Computed values

Calculations on Se at the P position ($\mathrm{Se_{P}}$) in cubic Sr$_{3}$MgP [Pm$\bar{3}$m, no. 221] (1/8 substitution) with HSE06 yield a density of states N(E) averaged over approximately E$_{F}$ ± 0.4 eV of 0.691 states/eV per atom.
With PBEsol, we obtain for neutral antisite In on the Sr sublattice ($\mathrm{In_{Sr}}$) (13-fold site) in monoclinic Sr$_{6}$AgIn [C2/m, no. 12] (simulation box of 32 atoms) a density of states N(E) averaged over approximately E$_{F}$ ± 0.4 eV of 0.956 states/eV per atom.
Calculations on tetragonal Cu$_{10}$Zn$_{8}$InSn [I4/mmm, no. 139] with PBEsol yield a density of states N(E) averaged over approximately E$_{F}$ ± 0.4 eV of 0.225 states/eV per atom and a largest normal-mode wavenumber at the simulation cell's Brillouin-zone center of 225.8 cm-1.
With HSE06, we obtain for Ti at the Sc position ($\mathrm{Ti_{Sc}}$) in cubic LaScAl$_{2}$ [Fm$\bar{3}$m, no. 225] (1/8 substitution) (remark: doubtful: a missing or small moment may come from starting with too little spin, or none) a density of states N(E) averaged over approximately E$_{F}$ ± 0.4 eV of 0.432 states/eV per atom.
With HSE06, we obtain for neutral antisite Zn on the Ni sublattice ($\mathrm{Zn_{Ni}}$) (site 1 of 2) in hexagonal MnNi$_{6}$Zn [P$\bar{6}$m2, no. 187] (simulation box of 24 atoms) a density of states N(E) averaged over approximately E$_{F}$ ± 0.4 eV of 0.286 states/eV per atom, a degree of spin polarisation around E$_{F}$ of -24.13 %, a net spin magnetic moment per cell of 22.66 μ_B and a maximum site-projected spin moment of 3.910 μ_B.
Calculations on vanadium at the Pb position (site 2 of 2) in rhombohedral PtNiPb$_{2}$O$_{6}$ [R3, no. 146] (1/6 substitution) with PBEsol+U (remark: not the ground state) yield a density of states N(E) averaged over approximately E$_{F}$ ± 0.4 eV of 0.256 states/eV per atom, a degree of spin polarisation around E$_{F}$ of -4.30 %, a net spin magnetic moment per cell of 5.282 μ_B and a maximum site-projected spin moment of 1.725 μ_B.
Calculations on Nb at the Ta position ($\mathrm{Nb_{Ta}}$) (site 3 of 3) in rhombohedral Ta$_{6}$VC$_{7}$ [R$\bar{3}$m, no. 166] (dopant: Nb, 4.17%) with PBEsol (remark: doubtful: the cells may differ in a second way, such as a distortion that only some of them made, so their differences needn't come from the stated change) yield a density of states N(E) averaged over approximately E$_{F}$ ± 0.4 eV of 0.347 states/eV per atom.
With r²SCAN+SOC, we obtain for Al at the Ga position ($\mathrm{Al_{Ga}}$) (4-fold site) in tetragonal BaAu$_{2}$Ga$_{2}$ [P4/nmm, no. 129] (1/16 substitution) a density of states N(E) averaged over approximately E$_{F}$ ± 0.4 eV of 0.511 states/eV per atom.
With rev-vdW-DF2, we obtain for a neutral C vacancy ($\mathrm{V_{C}}$) (site 2 of 2) in monoclinic Zr$_{5}$NbC$_{6}$ [C2/m, no. 12] (simulation box of 36 atoms) a density of states N(E) averaged over approximately E$_{F}$ ± 0.4 eV of 0.227 states/eV per atom.
With r2SCAN, we obtain for monoclinic Sb$_{4}$CuNiC$_{2}$S$_{4}$ [Cm, no. 8] a density of states N(E) averaged over approximately E$_{F}$ ± 0.4 eV of 0.416 states/eV per atom.
With N12, we obtain for S substituting for N in Hf3Zn3N [Fd-3m] (1 in 4) a density of states N(E) averaged over approximately E$_{F}$ ± 0.4 eV of 0.586 states/eV per atom.
With PBEsol, we obtain for Al substituting for Zn in Ti4AuZnC2 [P-6m2] (1 in 4) a density of states N(E) averaged over approximately E$_{F}$ ± 0.4 eV of 0.687 states/eV per atom.